Formula, Symmetry, Case, Theory, Remark, Result
bixbyite In2O3, -, "Li_In, C2 geometry, q = 0", r²SCAN, -, "average Li–O bond length (4 bonds of the defect Li, 80-site supercell, single k-point) 2.092 Å; bond length r(O–O) in the defect center (80-site supercell, one k point) 1.510 Å; total spin magnetic moment 0 μ_B"
m-ZrO2, -, "Ge_Zr-Si_Zr associate, charge +1, spin 1/2, about C1 symmetry, nucleus: Zr with 7 O at 2.00 to 2.44 Å, 2.12 Å from the atom with the most spin", PBEsol on HSE06 geometries, the isotropic part lacks core polarization, axial hyperfine parameter b of ⁹¹Zr (defined by A∥ = a + 2b) 0.45 MHz
"hydroxylated anatase TiO2(001), with 4.7 terminal OH per nm²", -, "F atom (bonded to Cl, and to Ti of the surface) of intact adsorbed ClF3, coverage 0.78 per nm²", PBEsol ΔSCF on r²SCAN+rVV10 geometries, "its lab check passed, but had no case like this; the real surface's full reconstruction is left out; partly dissociated, with a bond stretched by over 18%; less sure, as electrons probably drifted into a level that the hole pulls down", "F 1s core ionization energy (relative to the vacuum level of the surface with no adsorbate, calibrated using one experimental peak) 691.45 eV"
hydroxylated (101) face of α-cristobalite SiO2 with 4.9 OH nm⁻² present as single silanols, -, "band of the Si-O stretch of OH bonded to Hf and Si (one mode per cell) at the reacting site after the step O-Hf(OMe)3* + H2O → O-Hf(OH)(OMe)2* + MeOH (earlier: Hf(OMe)4 monomer binds at O-H and loses OMe as MeOH), computational cell 1.6 nm² in area", r²SCAN+rVV10, such values missed their lab check in r2SCAN+rVV10; the product may have lower forms, vibrational frequency in the harmonic approximation 855 cm^-1; harmonic frequency with H replaced by D 861 cm^-1
near-interfacial O_i defect in the SiO2-on-4H-SiC(1-100) structure, -, "0.0 Å into the 4H-SiC from interface 2, bonded to 2 Si at charge +1, bonded to 2 Si at charge -2", HSE, one site in one model; the defect moves or rebonds away from this site; this method missed its lab check; includes rebonding, "1D configuration coordinate offset ΔQ, charge states 0/-2 8.3 amu^½ Å"
a-In–Ga–Zn–O with cation ratio In:Ga:Zn = 1:4:1, -, "O atom (neighbours Ga at 1.82 Å (which has 4 O), Zn at 1.93 Å (3 O), In at 2.11 Å (6 O)), defect-free quenched configuration #4", LAK ΔSCF on r²SCAN geometries, not checked against measurements; a learned potential made the glass, oxygen 1s core-level binding energy minus its mean value in the film without defects -0.52 eV
pristine Ru(0001) slab, -, "band of the symmetric C-H stretch of CH3 bonded to N (mixed with the symmetric C-H stretch of CH2 bonded to N and Ru; one mode per cell) at the reacting site after the step NMe2* → MeN=CH2* + H* (earlier: NMe2 is adsorbed alone), computational cell 1.0 nm² in area", GGA-PBEsol, such values missed their lab check in r2SCAN+rVV10; the product may have lower forms, vibrational frequency in the harmonic approximation 2835 cm^-1
tetragonal PbTiO3, "P4mm, #99", Ir_Pb, DD-RSH-CAM, -, "d_min(Ir–O), q = -1 2.03 Å; Ir off-site displacement, q = -1 1.54 Å"
the gas-phase reaction NbCp(CO)4 → NbCp(CO)3 + CO, -, -, a collision-limit estimate on ωB97M-V//PBE0-D3(BJ) with Lindemann falloff, "not checked against measurements; unsure, as CCSD(T) disagrees; a ground state's spin is unsure; the products need a change of spin", "upper bound on the rate constant as log10(k/s⁻¹), 300 °C, 100 Pa N2 4.4"
beta-Ga2O3, C2/m, "Hf on Ga's site next to Zn on Ga's site, charge +1, spin 1/2, on the Ga site with 4 O at a mean 1.84 Å and the Ga site with 6 O at a mean 2.00 Å, about C1 symmetry, nucleus: Ga with 4 O at 1.82 to 1.87 Å, 3.19 Å from the atom with the most spin", HSE, the isotropic part lacks core polarization, Fermi contact term for ⁶⁹Ga -28.8 MHz; axial hyperfine coupling constant b of ⁶⁹Ga (with A∥ = a + 2b) 0.60 MHz
Nb5B6, "Cmmm, #65", axes labelled so that a is shorter than b, LAK, not checked against measurements, areal ballistic conductance for transport normal to the (001) plane 0.568 ×10¹⁵ S/m²; areal ballistic conductance for transport normal to the (100) plane 0.623 ×10¹⁵ S/m²; areal ballistic conductance for transport normal to the (010) plane 0.577 ×10¹⁵ S/m²; areal ballistic conductance for transport normal to the (110) plane 0.624 ×10¹⁵ S/m²; areal ballistic conductance for transport normal to the (101) plane 0.584 ×10¹⁵ S/m²; areal ballistic conductance for transport normal to the (011) plane 0.567 ×10¹⁵ S/m²
a-In–Ga–Zn–O with cation ratio In:Ga:Zn = 3:1:1, -, "O atom (neighbours In at 2.11 Å (which has 6 O), In at 2.11 Å (5 O), In at 2.17 Å (6 O), In at 2.58 Å (4 O); 3.72 Å from the defect) at an O vacancy holding one H (charge -1; as H on metal; the missing O was bonded to 2 In and 2 Zn; nearest metals Zn at 1.9 Å, In at 2.2 Å, In at 2.3 Å, Zn at 2.3 Å and Zn at 3.0 Å)", r²SCAN, "not checked against measurements; a learned potential made the glass; it may ionize in a larger cell; metals trap two of the electrons, and in HSE06 such forms are almost never as stable as charge +1; without the cell's charged background, about 0.2 eV higher per unit of positive charge; with the core hole its sign may differ", "O 1s binding energy shift in the initial-state approximation, relative to the O mean in the pristine film -0.01 eV; initial-state O 1s core-level binding energy shift relative to the same atom in the defect-free structure -0.28 eV"
Ir, Fm-3m, "randomly placed W atoms on Ir sites, 5.8 per 100 lattice sites", GGA-PBEsol, -, ρ_calc 22.5 g cm⁻³; volumetric strain with respect to the ideal crystal with an equal number of sites (error bar of at least 0.5 percentage points) 0.5 %
(10-10) surface of AlN with one NH2 group on each outermost aluminum atom and one hydrogen atom on each outermost nitrogen atom, -, "reaction N-H* + Ti(OiPr)4 → N-Ti(OiPr)3* + iPrOH (first ligand exchange), simulation box cross-sectional area: 0.93 nm2", rev-vdW-DF2//r²SCAN+rVV10, not checked against measurements, "energy of adsorption of the unreacted species (exothermic taken as negative) -1.06 eV; reaction energy after byproduct desorption, relative to the separated reactants 0.12 eV; energy of the separated products relative to the separated reactants for the best site identified -0.09 eV; ΔE_rxn from separated reactants to products still adsorbed on the surface -0.38 eV; E_des of the gas-phase product 0.50 eV"
"decomposition of N,N′-dimethylacetamidinate (Me-amd*) to CH3NC(CH3)NCH2* + H* on Co(0001)", -, "Me-amd: N,N'-dimethylacetamidinate", rev-vdW-DF2, not checked against measurements, reaction energy with each species adsorbed separately -0.08 eV
gaseous TiH(NHMe)3, -, name: hydridotris(methylamido)titanium, binary-encounter-Bethe (BEB) theory on G0W0 levels//ωB97X-D3(BJ), not checked against measurements, Maxwell-averaged electron ionisation rate coefficient ⟨σv⟩ at T_e = 2 eV 8.5e-16 m³/s; Maxwell-averaged electron ionisation rate coefficient ⟨σv⟩ at T_e = 3 eV 5.9e-15 m³/s; Maxwell-averaged electron ionisation rate coefficient ⟨σv⟩ at T_e = 5 eV 3.4e-14 m³/s; Maxwell-averaged electron ionisation rate coefficient ⟨σv⟩ at T_e = 10 eV 1.6e-13 m³/s
a (110) superlattice of perovskite BaTiO3 and BaSnO3, -, "2 and 2 cation planes in turn, stress-free", HSE06 on r²SCAN+rVV10 geometries, not checked against measurements, ΔE vs. 0.5 BaTiO3 (perovskite) + 0.5 BaSnO3 (perovskite) 1.1 meV per formula unit
GaAl3P4, "P-43m, #215", "Ni_Ga, alloy with ordered site occupancies", r²SCAN, -, "d_min(Ni–P), q = 0 2.28 Å; Ni off-site displacement, q = 0 0.01 Å; d_min(Ni–P), q = -1 2.27 Å; Ni off-site displacement, q = -1 0.13 Å; d_min(Ni–P), q = -2 2.26 Å; Ni off-site displacement, q = -2 0.02 Å"
HfZrO4, "Pc, #7", "Ti_Hf-Y_Hf associate, polar orthorhombic phase, Hf and Zr in alternate (001) planes, charge 0, spin 1/2, about C1 symmetry, nucleus: Zr with 7 O at 2.03 to 2.25 Å, 3.18 Å from the atom with the most spin", r²SCAN on HSE06 geometries, "a lower, rearranged state exists", ∫(ρ↑ − ρ↓) dV over the atom's Voronoi cell -0.005 electrons
a free-standing (010) film of 6 cation layers cut from polar orthorhombic (Pca21) HfO2, -, "polar axis c, 2×1 cell, bare, doped with 1 Si for Hf per 53 Å² cell, dopants in the middle layers", r²SCAN+rVV10, not checked against measurements, mean doping-induced bond-vector change in cation layer 1 from the face with the higher pre-doping vacuum level 0.09 Å; mean doping-induced bond-vector change in cation layer 2 from the face with the higher pre-doping vacuum level 0.15 Å; mean doping-induced bond-vector change in cation layer 3 from the face with the higher pre-doping vacuum level 0.31 Å; mean doping-induced bond-vector change in cation layer 4 from the face with the higher pre-doping vacuum level 0.23 Å; mean doping-induced bond-vector change in cation layer 5 from the face with the higher pre-doping vacuum level 0.07 Å; mean doping-induced bond-vector change in cation layer 6 from the face with the higher pre-doping vacuum level 0.03 Å
AlAs, "F-43m, #216", "shear plane (111), shear direction [11-2], constant isotropic confining pressure 8 GPa, all other stresses relaxed, stress and strain zeroed after pressurization", r²SCAN, -, strain perpendicular to the slip plane at a shear strain of 1.4% 0.0 %; strain perpendicular to the slip plane at a shear strain of 3.5% 0.0 %; strain perpendicular to the slip plane at a shear strain of 7% 0.0 %; strain perpendicular to the slip plane at a shear strain of 10.5% 0.0 %; strain perpendicular to the slip plane at a shear strain of 14% -0.1 %; strain perpendicular to the slip plane at a shear strain of 17.5% -0.3 %
the reaction H2* → 2 H* on Al-terminated Al3Ti(110) precovered with 8.6 I per nm², -, 1.4 nm² cell, harmonic transition-state theory on optB88-vdW//rev-vdW-DF2, "the same calculation in rev-vdW-DF2 missed its lab check on clean surfaces' barriers; the surface itself rearranges; the layer rearranges into a lower form than its reference; an adsorbed state may be short-lived; the layer has a lower arrangement that the search missed; counts from the reactant's rearranged layer; the top may be too high, as its layer is in a higher form than the reactant's; the search may have missed a lower arrangement of the layer; may include a further rebuilding of the surface; a lower path may have been missed; DFT didn't follow the whole path", "log₁₀(k_−1/s⁻¹), reverse step, per site with θ = 1 for each reacting adsorbate, T = 300 °C -2.4"
"clean NiSi(010) (Pnma setting, b the shortest axis)", -, "Cl atom (bonded to Si) of intact adsorbed SiCl2, θ = 0.89 nm⁻²", PBEsol ΔSCF on r²SCAN+rVV10 geometries, "its lab check passed, but had no case like this; the thin slab distorts; the surface is metastable, as it has a lower form; at best metastable, as a reacted form is lower", "Cl 2p3/2 binding energy (referenced to the Fermi level, calibrated to one measured line) 199.13 eV"
hydroxylated m-HfO2(001) surface at a bridging OH coverage of 7.6 nm⁻², -, "band of the antisymmetric Hf-O stretch of O bonded to three Hf (mixed with the skeletal bend at Hf bonded to Cl and four O; Hf-O stretch of O bonded to two Hf; the 2nd highest in wavenumber of 3 such; one mode per cell) at the reacting site after the step O-H* + (O)2HfCl2* → (O)3HfCl* + HCl (earlier: HfCl4 binds at O-H and loses Cl as HCl, then the grafted group loses Cl as HCl to another O-H; one surface proton had also moved), computational cell 1.1 nm² in area", GGA-PBEsol, "such values missed their lab check in r2SCAN+rVV10; the product may have lower forms; less sure, as it couples to atoms that were held", vibrational frequency in the harmonic approximation 658 cm^-1